First-principles data

r2SCAN+rVV10 predicts that a substrate-free HfO$_{2}$ film with a thickness of 8 cation layers, cut parallel to the (001) plane of the polar Pca21 crystal (polar axis c, with 2 × (O replaced by 2 F) on each face per 26 Å² cell, faces named by its polarization as cut) (remark: not checked against measurements; the film left that phase as it relaxed, and what it became depends on the search) has an interlayer relaxation between cation layers 1 and 2 relative to the bulk (numbered from the positive polar surface) of 11.6 %, an interlayer relaxation between cation layers 2 and 3 relative to the bulk (numbered from the positive polar surface) of -8.5 %, an interlayer relaxation between cation layers 3 and 4 relative to the bulk (numbered from the positive polar surface) of 12.0 %, an interlayer relaxation between cation layers 4 and 5 relative to the bulk (numbered from the positive polar surface) of -8.8 %, an interlayer relaxation between cation layers 5 and 6 relative to the bulk (numbered from the positive polar surface) of 12.0 % and an interlayer relaxation between cation layers 6 and 7 relative to the bulk (numbered from the positive polar surface) of -8.4 %.